Calculated properties

Mn-Co compound MnCo7 (space group Fm-3m)
functional: r²SCAN
bulk modulus: 192 GPa

sodium magnesium phosphide NaMg4P3 (space group R-3m)
functional: r2SCAN+rVV10
density: 2.09 g/cm³
energy above competing phases: 33 meV/atom
cohesive energy: 3.14 eV/atom

SnPN3 (space group P2_1)
functional: r²SCAN
density: 4.69 g/cm³
energy above competing phases: 202 meV/atom
cohesive energy: 4.33 eV/atom

ordered SiTe0.5S0.5 (space group Pm)
functional: r2SCAN+rVV10
density: 3.88 g/cm³
energy above competing phases: 463 meV/atom
cohesive energy: 3.66 eV/atom
states at Fermi level: 0.06 per eV per atom

Mg2CdBi2 (space group P3m1)
functional: Meep, on r2SCAN+rVV10
wire-grid extinction ratio at 193 nm: 7.1 dB
wire-grid transmittance at 193 nm: 27 %

strontium thulium tantalum oxide Sr2TmTaO6 (space group P2_1/c)
functional: r²SCAN
formation energy: -3.52 eV per atom

LiCo(PO4)(OH) (space group P-1), (110) surface, no spin
functional: r2SCAN+U
surface energy: 1.14 J/m²

ordered Mg0.5Hg0.5Te (space group R3m)
functional: a calculation of effective masses (r2SCAN on HSE06's structure, without spin-orbit coupling)
mean hole mass: 0.56 mₑ
hole mass in the lightest direction: 0.40 mₑ
hole mass in the heaviest direction: 2.40 mₑ
density-of-states mass of the holes: 1.30 mₑ
holes' distance to the next band at their edge: 0.00 eV
holes' least distance to the next band, among the states near their edge: 0.00 eV

gadolinium gallium oxide Gd3GaO6 (space group Cmc2_1)
functional: r²SCAN
shear modulus: 62 GPa
Young's modulus: 163 GPa

scandium nitride Sc8N5 (space group R-3m)
functional: r²SCAN
magnetic moment: 0.00 μB per atom

Cu2ZnSiTeSe3 (space group P1)
functional: r2SCAN+rVV10
magnetic moment: 0.00 μB per atom

Pr2Ti2O7 (space group P21)
functional: Boltzmann equation in r2SCAN
share of the lattice thermal conductivity that is tunnelling between modes at 300 K by the Boltzmann equation in r2SCAN: 29.37 %
ratio of the best direction's lattice thermal conductivity to the worst's at 300 K by the Boltzmann equation in r2SCAN: 1.94
lattice thermal conductivity in r2SCAN at 300 K in the worst direction: 1.66 W/(m K)
mean width of the phonons, as a share of their frequency, at 300 K by the Boltzmann equation in r2SCAN: 2.91 %
mean lattice thermal conductivity at 300 K by the Boltzmann equation in r2SCAN: 2.62 W/(m K)

Zr5As2Te4 (space group C2/m)
functional: r²SCAN
remark: the magnetic order is undecided
magnetic moment: 0.04 μB per atom

SiS2-type BeCl2
functional: r2SCAN+D3
strongest infrared line: 492 cm⁻¹
strength of the strongest infrared line: 624 km/mol per formula unit
strength per volume of all the infrared lines: 16.36 km/mol per Å³
share of the strongest infrared line in the strength of all: 58 %
highest vibration at Γ, without the longitudinal shift: 696 cm⁻¹

NaPaO3 (space group Pm-3m)
functional: r²SCAN
formation energy: -3.22 eV per atom

HgTe2O2F10 (space group C2/c)
functional: r2SCAN+rVV10
density: 5.06 g/cm³
energy above competing phases: -11 meV/atom
cohesive energy: 3.27 eV/atom

SrCaZn2 (space group Pmc21)
functional: r2SCAN+rVV10
magnetic moment: 0.00 μB per atom

ordered In0.5Al0.5Sb (space group P-4m2)
functional: HSE
calculated least direct gap: 1.27 eV

ordered Mg0.75Cd0.25S (space group Pmn2_1)
functional: r2SCAN+rVV10
static dielectric constant: 6.8

Li2HgGeO4 (space group I-42m)
functional: AMSET without the carriers' screening of phonons (r2SCAN's bands fitted to HSE06's, with spin-orbit coupling)
share of polar phonons in the pure crystal's scattering of electrons at 600 K: 96 %
ratio of the best axis's peak power factor with electrons at 600 K by AMSET to the worst axis's at that doping: 1.1
peak power factor with electrons at 600 K by AMSET along the best axis: 2.0 μW/(cm K²)
conductivity with 10¹⁹ electrons per cm³ at 600 K by AMSET: 24 S/cm
mobility with 10¹⁹ electrons per cm³ at 600 K by AMSET: 15 cm²/(V s)

AgC3N4H2 (space group Pna21)
functional: an optimally tuned hybrid (PBE-based)
tuned share of exact exchange at short range: 33.0 %
spread of the Wannier function that it's tuned on: 1.43 Å²

cubic antiperovskite Ti3TlN, (110) slab
functional: GGA-PBEsol
surface energy: 2.14 J/m²

Li5PSe4Cl2 (space group Cm), (021) slab
functional: r2SCAN+rVV10
surface energy: 0.39 J/m²

cesium uranium niobium oxide CsUNbO6 (space group P2_1/c)
functional: r²SCAN
density: 5.43 g/cm³
energy above competing phases: -21 meV/atom
cohesive energy: 6.32 eV/atom

VO2(M1) (space group P21/c)
functional: PBEsol+U, of the electrons alone, at long wavelengths
birefringence: 0.234
refractive index: 3.323
observed: refractive index 2.76 (at 3400 nm)

La-Ni-Pb compound La12Ni6Pb (space group Im-3), (321) slab, no spin
functional: r²SCAN
work function: 2.83 eV

yttrium selenide Y3Se4 (space group C2/m)
functional: r2SCAN+rVV10
contrast of the reflectance between polarisations at 633 nm: 5 points
mean ε2 of the transitions between bands from 800 to 2500 nm: 4.5
mean absorption of a small sphere in water from 700 to 1350 nm: 20.4 μm² per μm³
mean absorption of a small sphere in water from 400 to 700 nm: 3.7 μm² per μm³

Mg2Si5N8 (space group Cc)
functional: HSE
lattice thermal conductivity in its best direction at 300 K by the Boltzmann equation in HSE06: 13.82 W/(m K)

TlAsO2 (space group Pca2_1)
functional: DD-r2SCANH with spin-orbit coupling
excess of the least direct gap over the band gap by DD-r2SCANH: 0.37 eV

CrP2O7 (space group P2_1), start: HSE06
functional: spin-polarised G0W0@HSE06
margin from the conduction edge up to the lowest empty d level by G0W0 from HSE06: 0.00 eV

TlWSbO6 (space group Ima2)
functional: MPB, on r2SCAN+rVV10 with the gap of HSE06
shortest wavelength at which a waveguide's dispersion is anomalous: 700 nm

Mg2GaSbN4 (space group Pc), carriers: electrons
functional: PBEsol, with the gap widened to HSE06's
electronic permittivity with the gap widened to HSE06's: 4.8
static permittivity with the gap widened to HSE06's: 8.9